Calculated properties

1. Zn<sub>2</sub>SiO<sub>4</sub> (I-42m, #121): DFT (r2SCAN) unit cell dimension a 4.736 Å, c-axis length 7.700 Å, calculated density 4.285 g cm⁻³, average nearest-neighbour interatomic distance 1.730 Å, shortest interatomic contact 1.633 Å [measured: Zn2SiO4 (willemite, R-3): density 4 g/cm³]
2. BaPd<sub>4</sub>SnP<sub>2</sub> (P4/mmm, #123): DFT (r2SCAN) electronic density of states near the Fermi level (within about 0.4 eV) 0.538 states/eV per atom